- clean W(110), reaction HfCp2Cl2 → Hf(C5H5)2Cl* + Cl* (HfCp2Cl2 = dichlorobis(cyclopentadienyl)hafnium) at a full inhibitor layer of acetic acid (bound by AcOH → C2H3O2* + ½ H2; 7.4 per nm²), less one molecule per cell,, cell footprint 1.48 nm², gas pressure set to 10 Pa: transition-state theory on rev-vdW-DF2//r2SCAN+rVV10 (remark: not checked against measurements; a product has no bond to the surface, and might desorb; from a constrained structure, not a true saddle; the inhibitors move aside, over an unknown barrier; with estimated vibrations) log10 of the back-reaction rate constant in s⁻¹ at 250 °C 2.7